Computed values

r2SCAN+rVV10 on rescaled r2SCAN geometries predicts that the bound B–vacancy pair, with the vacancy on the C site, in NbC (Fm-3m, cubic) (remark: not checked against measurements) has a log10 of the vacancy concentration per host atom required to trap 50% of the B at 100 °C of -45.0, a log10 of the vacancy concentration per host atom required to trap 50% of the B at 400 °C of -24.7 and a log10 of the vacancy concentration per host atom required to trap 50% of the B at 800 °C of -15.3.